Relaxed structures from a DFT study of iPr-amd adsorbed on Al/Cu-terminated η2-CuAl(001) (axes b < c < a)

They can include metastable forms and reference structures, such as a clean host or a free molecule. Learned potentials proposed many of the starting structures, and made any amorphous part.

A slab (Al72C8Cu66H17N2), relaxed in rev-vdW-DF2 with the first 96 atoms held:
165
Lattice="12.7364 0 0 -3.9308 11.6078 0 0 0 30" pbc="T T F"
Al 2.988 1.012 6
Al 9.356 1.012 6
Cu 0.957 2.48 6.026
Cu 7.325 2.48 6.026
Al 1.677 4.881 6
Al 8.045 4.881 6
Cu -0.354 6.35 6.026
Cu 6.015 6.35 6.026
Al 0.367 8.75 6
Al 6.735 8.75 6
Cu -1.664 10.219 6.026
Cu 4.704 10.219 6.026
Al 0.236 0.08 6.053
Al 6.604 0.08 6.053
Al -1.074 3.949 6.053
Al 5.294 3.949 6.053
Al -2.385 7.819 6.053
Al 3.984 7.819 6.053
Cu 3.058 3.192 7.314
Cu 9.426 3.192 7.314
Cu 1.748 7.061 7.314
Cu 8.116 7.061 7.314
Cu 0.438 10.931 7.314
Cu 6.806 10.931 7.314
Cu 5.284 1.789 7.399
Cu 11.652 1.789 7.399
Cu 3.973 5.659 7.399
Cu 10.341 5.659 7.399
Cu 2.663 9.528 7.399
Cu 9.031 9.528 7.399
Al 0.909 2.464 8.638
Al 7.277 2.464 8.638
Al -0.401 6.334 8.638
Al 5.967 6.334 8.638
Al -1.711 10.203 8.638
Al 4.657 10.203 8.638
Al 3.487 1.181 8.86
Al 9.855 1.181 8.86
Al 2.177 5.05 8.86
Al 8.545 5.05 8.86
Al 0.866 8.919 8.86
Al 7.235 8.919 8.86
Al 4.754 3.767 9.083
Al 11.123 3.767 9.083
Al 3.444 7.636 9.083
Al 9.812 7.636 9.083
Al 2.134 11.505 9.083
Al 8.502 11.505 9.083
Cu 1.69 0.572 10.321
Cu 8.059 0.572 10.321
Cu 0.38 4.442 10.321
Cu 6.748 4.442 10.321
Cu -0.93 8.311 10.321
Cu 5.438 8.311 10.321
Cu 2.605 3.039 10.406
Cu 8.974 3.039 10.406
Cu 1.295 6.908 10.406
Cu 7.663 6.908 10.406
Cu -0.015 10.777 10.406
Cu 6.353 10.777 10.406
Al 3.986 1.35 11.72
Al 10.354 1.35 11.72
Al 0.37 2.282 11.668
Al 6.738 2.282 11.668
Cu 4.707 3.75 11.694
Cu 11.075 3.75 11.694
Al 2.676 5.219 11.72
Al 9.044 5.219 11.72
Al -0.941 6.151 11.668
Al 5.427 6.151 11.668
Cu 3.397 7.62 11.694
Cu 9.765 7.62 11.694
Al 1.366 9.088 11.72
Al 7.734 9.088 11.72
Al -2.251 10.02 11.668
Al 4.117 10.02 11.668
Cu 2.086 11.489 11.694
Cu 8.455 11.489 11.694
Cu 1.75 0.593 12.982
Cu 8.119 0.593 12.982
Cu 0.44 4.462 12.982
Cu 6.808 4.462 12.982
Cu -0.87 8.331 12.982
Cu 5.498 8.331 12.982
Cu 2.666 3.059 13.067
Cu 9.034 3.059 13.067
Cu 1.355 6.928 13.067
Cu 7.723 6.928 13.067
Cu 0.045 10.798 13.067
Cu 6.413 10.798 13.067
Al 4.659 3.734 14.305
Al 11.028 3.734 14.305
Al 3.349 7.604 14.305
Al 9.717 7.604 14.305
Al 2.039 11.473 14.305
Al 8.407 11.473 14.305
Al 0.845 2.438 14.537
Al 7.211 2.432 14.535
Al -0.458 6.315 14.548
Al 4.599 10.171 14.541
Al 5.945 6.343 14.585
Al -1.768 10.188 14.555
Al 8.514 5.009 14.749
Al 3.441 1.169 14.758
Al 9.795 1.161 14.778
Al 2.118 5.025 14.759
Al 0.803 8.896 14.779
Al 7.179 8.932 14.752
Cu 4.13 5.682 16.037
Cu 11.807 1.835 16.08
Cu 5.427 1.898 16.1
Cu 6.312 4.306 16.079
Cu 10.498 5.713 16.079
Cu 2.817 9.579 16.07
Cu 9.186 9.569 16.085
Cu 1.228 0.424 16.18
Cu 7.591 0.415 16.157
Cu -0.08 4.28 16.164
Cu 4.973 8.11 16.183
Cu -1.405 8.155 16.186
Al 8.976 7.338 17.135
Al 2.699 7.371 17.141
Al 7.729 11.222 17.147
Al 1.38 11.265 17.13
Al 10.361 3.507 17.153
Cu 9.694 1.12 17.296
Cu 3.363 1.179 17.259
Al 7.689 2.619 17.293
Al 1.435 2.656 17.256
Cu 2.047 5.007 17.267
Cu 8.372 4.988 17.26
Al 0.037 6.475 17.311
Cu 7.048 8.81 17.25
Cu 0.714 8.873 17.298
Al 5.074 10.329 17.294
Al -1.273 10.373 17.318
Al 4.239 3.675 17.523
Al 6.191 6.306 17.573
H 4.107 1.964 19.272
H 6.194 8.044 19.298
N 4.731 3.909 19.395
N 5.612 6.089 19.422
H 6.421 1.84 19.932
C 4.41 2.636 20.109
C 5.114 5.016 20.057
C 5.922 7.364 20.136
H 3.859 8.045 20.102
H 8.003 6.827 20.432
H 2.383 3.271 20.588
C 5.639 1.945 20.701
C 4.724 8.06 20.785
H 5.363 0.935 21.041
C 3.177 2.645 21.022
C 7.196 7.327 20.989
H 4.983 9.115 20.969
H 2.788 1.617 21.092
H 7.517 8.36 21.193
H 6.083 2.477 21.555
C 4.915 5.064 21.555
H 4.413 7.623 21.742
H 3.854 5.263 21.769
H 3.378 2.992 22.044
H 5.173 4.112 22.023
H 5.509 5.842 22.028
H 7.086 6.818 21.956

A slab (Al72C8Cu66H17N2), relaxed in rev-vdW-DF2 with the first 96 atoms held:
165
Lattice="12.7364 0 0 -3.9308 11.6078 0 0 0 30" pbc="T T F"
Al 2.988 1.012 6
Al 9.356 1.012 6
Cu 0.957 2.48 6.026
Cu 7.325 2.48 6.026
Al 1.677 4.881 6
Al 8.045 4.881 6
Cu -0.354 6.35 6.026
Cu 6.015 6.35 6.026
Al 0.367 8.75 6
Al 6.735 8.75 6
Cu -1.664 10.219 6.026
Cu 4.704 10.219 6.026
Al 0.236 0.08 6.053
Al 6.604 0.08 6.053
Al -1.074 3.949 6.053
Al 5.294 3.949 6.053
Al -2.385 7.819 6.053
Al 3.984 7.819 6.053
Cu 3.058 3.192 7.314
Cu 9.426 3.192 7.314
Cu 1.748 7.061 7.314
Cu 8.116 7.061 7.314
Cu 0.438 10.931 7.314
Cu 6.806 10.931 7.314
Cu 5.284 1.789 7.399
Cu 11.652 1.789 7.399
Cu 3.973 5.659 7.399
Cu 10.341 5.659 7.399
Cu 2.663 9.528 7.399
Cu 9.031 9.528 7.399
Al 0.909 2.464 8.638
Al 7.277 2.464 8.638
Al -0.401 6.334 8.638
Al 5.967 6.334 8.638
Al -1.711 10.203 8.638
Al 4.657 10.203 8.638
Al 3.487 1.181 8.86
Al 9.855 1.181 8.86
Al 2.177 5.05 8.86
Al 8.545 5.05 8.86
Al 0.866 8.919 8.86
Al 7.235 8.919 8.86
Al 4.754 3.767 9.083
Al 11.123 3.767 9.083
Al 3.444 7.636 9.083
Al 9.812 7.636 9.083
Al 2.134 11.505 9.083
Al 8.502 11.505 9.083
Cu 1.69 0.572 10.321
Cu 8.059 0.572 10.321
Cu 0.38 4.442 10.321
Cu 6.748 4.442 10.321
Cu -0.93 8.311 10.321
Cu 5.438 8.311 10.321
Cu 2.605 3.039 10.406
Cu 8.974 3.039 10.406
Cu 1.295 6.908 10.406
Cu 7.663 6.908 10.406
Cu -0.015 10.777 10.406
Cu 6.353 10.777 10.406
Al 3.986 1.35 11.72
Al 10.354 1.35 11.72
Al 0.37 2.282 11.668
Al 6.738 2.282 11.668
Cu 4.707 3.75 11.694
Cu 11.075 3.75 11.694
Al 2.676 5.219 11.72
Al 9.044 5.219 11.72
Al -0.941 6.151 11.668
Al 5.427 6.151 11.668
Cu 3.397 7.62 11.694
Cu 9.765 7.62 11.694
Al 1.366 9.088 11.72
Al 7.734 9.088 11.72
Al -2.251 10.02 11.668
Al 4.117 10.02 11.668
Cu 2.086 11.489 11.694
Cu 8.455 11.489 11.694
Cu 1.75 0.593 12.982
Cu 8.119 0.593 12.982
Cu 0.44 4.462 12.982
Cu 6.808 4.462 12.982
Cu -0.87 8.331 12.982
Cu 5.498 8.331 12.982
Cu 2.666 3.059 13.067
Cu 9.034 3.059 13.067
Cu 1.355 6.928 13.067
Cu 7.723 6.928 13.067
Cu 0.045 10.798 13.067
Cu 6.413 10.798 13.067
Al 4.659 3.734 14.305
Al 11.028 3.734 14.305
Al 3.349 7.604 14.305
Al 9.717 7.604 14.305
Al 2.039 11.473 14.305
Al 8.407 11.473 14.305
Al 5.9 6.298 14.526
Al -1.774 10.178 14.541
Al 4.582 10.18 14.531
Al 0.855 2.444 14.55
Al 7.267 2.475 14.608
Al -0.46 6.317 14.555
Al 0.82 8.908 14.749
Al 9.817 1.135 14.762
Al 3.431 1.157 14.768
Al 2.112 5.028 14.777
Al 8.484 5.066 14.752
Al 7.173 8.896 14.777
Cu 7.609 0.452 16.116
Cu 5.444 1.806 16.065
Cu 11.807 1.841 16.08
Cu 4.131 5.707 16.07
Cu 10.491 5.694 16.087
Cu 4.967 8.161 16.148
Cu 2.802 9.636 16.09
Cu 9.184 9.576 16.079
Cu 1.232 0.408 16.164
Cu 6.278 4.231 16.192
Cu -0.097 4.28 16.18
Cu -1.399 8.158 16.177
Al 3.981 3.488 17.11
Al 10.282 3.463 17.124
Al 2.677 7.386 17.102
Al 9.041 7.352 17.143
Al 6.404 6.476 17.245
Cu 0.732 8.905 17.241
Al 7.739 11.252 17.158
Cu 3.357 1.122 17.284
Cu 9.668 1.13 17.281
Al 1.339 2.597 17.317
Cu 8.351 4.926 17.253
Cu 2.016 4.999 17.294
Al 0.025 6.493 17.32
Cu 7.075 8.866 17.295
Al -1.195 10.384 17.269
Al 5.078 10.365 17.272
Al 1.61 11.39 17.539
Al 7.462 2.451 17.679
H 5.741 4.632 19.218
H 1.459 9.582 19.21
N 2.244 11.461 19.396
N 6.888 2.105 19.536
H 8.392 4.584 19.606
H 3.856 9.241 19.566
C 1.937 10.148 20.044
C 6.64 0.895 20.095
C 5.672 4.164 20.211
H 4.735 3.586 20.258
C 3.143 9.277 20.406
C 6.877 3.262 20.489
C 8.194 4.034 20.542
H 2.793 8.248 20.587
H 9.046 3.358 20.717
H 0.023 10.858 20.782
H 5.62 4.971 20.959
C 0.843 10.202 21.114
H 0.43 9.19 21.247
H 3.698 9.596 21.299
H 8.157 4.775 21.356
H 6.714 2.871 21.497
C 6.945 0.716 21.573
H 7.848 1.276 21.846
H 3.191 11.276 21.809
H 1.192 10.548 22.095
H 6.118 1.059 22.212

A slab (Al72C8Cu66H17N2), relaxed in rev-vdW-DF2 with the first 96 atoms held:
165
Lattice="12.7364 0 0 -3.9308 11.6078 0 0 0 30" pbc="T T F"
Al 2.988 1.012 6
Al 9.356 1.012 6
Cu 0.957 2.48 6.026
Cu 7.325 2.48 6.026
Al 1.677 4.881 6
Al 8.045 4.881 6
Cu -0.354 6.35 6.026
Cu 6.015 6.35 6.026
Al 0.367 8.75 6
Al 6.735 8.75 6
Cu -1.664 10.219 6.026
Cu 4.704 10.219 6.026
Al 0.236 0.08 6.053
Al 6.604 0.08 6.053
Al -1.074 3.949 6.053
Al 5.294 3.949 6.053
Al -2.385 7.819 6.053
Al 3.984 7.819 6.053
Cu 3.058 3.192 7.314
Cu 9.426 3.192 7.314
Cu 1.748 7.061 7.314
Cu 8.116 7.061 7.314
Cu 0.438 10.931 7.314
Cu 6.806 10.931 7.314
Cu 5.284 1.789 7.399
Cu 11.652 1.789 7.399
Cu 3.973 5.659 7.399
Cu 10.341 5.659 7.399
Cu 2.663 9.528 7.399
Cu 9.031 9.528 7.399
Al 0.909 2.464 8.638
Al 7.277 2.464 8.638
Al -0.401 6.334 8.638
Al 5.967 6.334 8.638
Al -1.711 10.203 8.638
Al 4.657 10.203 8.638
Al 3.487 1.181 8.86
Al 9.855 1.181 8.86
Al 2.177 5.05 8.86
Al 8.545 5.05 8.86
Al 0.866 8.919 8.86
Al 7.235 8.919 8.86
Al 4.754 3.767 9.083
Al 11.123 3.767 9.083
Al 3.444 7.636 9.083
Al 9.812 7.636 9.083
Al 2.134 11.505 9.083
Al 8.502 11.505 9.083
Cu 1.69 0.572 10.321
Cu 8.059 0.572 10.321
Cu 0.38 4.442 10.321
Cu 6.748 4.442 10.321
Cu -0.93 8.311 10.321
Cu 5.438 8.311 10.321
Cu 2.605 3.039 10.406
Cu 8.974 3.039 10.406
Cu 1.295 6.908 10.406
Cu 7.663 6.908 10.406
Cu -0.015 10.777 10.406
Cu 6.353 10.777 10.406
Al 3.986 1.35 11.72
Al 10.354 1.35 11.72
Al 0.37 2.282 11.668
Al 6.738 2.282 11.668
Cu 4.707 3.75 11.694
Cu 11.075 3.75 11.694
Al 2.676 5.219 11.72
Al 9.044 5.219 11.72
Al -0.941 6.151 11.668
Al 5.427 6.151 11.668
Cu 3.397 7.62 11.694
Cu 9.765 7.62 11.694
Al 1.366 9.088 11.72
Al 7.734 9.088 11.72
Al -2.251 10.02 11.668
Al 4.117 10.02 11.668
Cu 2.086 11.489 11.694
Cu 8.455 11.489 11.694
Cu 1.75 0.593 12.982
Cu 8.119 0.593 12.982
Cu 0.44 4.462 12.982
Cu 6.808 4.462 12.982
Cu -0.87 8.331 12.982
Cu 5.498 8.331 12.982
Cu 2.666 3.059 13.067
Cu 9.034 3.059 13.067
Cu 1.355 6.928 13.067
Cu 7.723 6.928 13.067
Cu 0.045 10.798 13.067
Cu 6.413 10.798 13.067
Al 4.659 3.734 14.305
Al 11.028 3.734 14.305
Al 3.349 7.604 14.305
Al 9.717 7.604 14.305
Al 2.039 11.473 14.305
Al 8.407 11.473 14.305
Al 0.853 2.445 14.547
Al 5.91 6.302 14.542
Al -1.775 10.177 14.537
Al 4.59 10.17 14.536
Al 7.253 2.473 14.584
Al -0.457 6.319 14.554
Al 9.825 1.141 14.749
Al 3.429 1.156 14.759
Al 2.114 5.027 14.778
Al 8.489 5.062 14.753
Al 0.821 8.908 14.758
Al 7.174 8.899 14.779
Cu 5.44 1.811 16.039
Cu 7.622 0.436 16.079
Cu 11.811 1.843 16.078
Cu 4.128 5.71 16.069
Cu 10.497 5.699 16.085
Cu 2.805 9.638 16.099
Cu 9.187 9.573 16.08
Cu 1.233 0.41 16.164
Cu 6.283 4.241 16.184
Cu -0.094 4.285 16.185
Cu -1.392 8.163 16.181
Cu 4.971 8.154 16.159
Al 4.008 3.501 17.139
Al 10.29 3.469 17.136
Al 2.691 7.396 17.128
Al 9.04 7.352 17.147
Al 7.741 11.245 17.154
Cu 3.36 1.137 17.27
Cu 9.685 1.117 17.257
Al 1.348 2.605 17.31
Cu 8.36 4.941 17.252
Cu 2.024 5.003 17.297
Al 0.037 6.503 17.317
Al 6.385 6.459 17.296
Cu 0.744 8.917 17.259
Cu 7.074 8.858 17.297
Al -1.18 10.395 17.254
Al 5.067 10.357 17.294
Al 1.621 11.419 17.537
Al 7.504 2.443 17.563
H 7.618 4.129 19.321
H 1.607 9.655 19.252
N 6.112 0.004 19.403
N 6.992 2.184 19.417
H 5.293 4.247 19.933
C 6.597 1.069 20.059
C 7.301 3.451 20.146
H 3.932 9.652 20.094
C 1.865 10.327 20.101
H -0.216 10.873 20.393
H 9.322 2.821 20.651
C 6.058 4.134 20.718
C 3.056 9.628 20.762
H 2.797 8.572 20.934
C 0.583 10.351 20.942
C 8.517 3.437 21.081
H 6.325 5.142 21.075
H 0.252 9.315 21.113
H 8.898 4.466 21.172
C 6.774 1.006 21.559
H 5.597 3.593 21.557
H 3.35 10.059 21.728
H 7.832 0.809 21.788
H 0.69 10.829 21.925
H 6.173 0.224 22.017
H 6.507 1.954 22.031
H 8.303 3.075 22.094
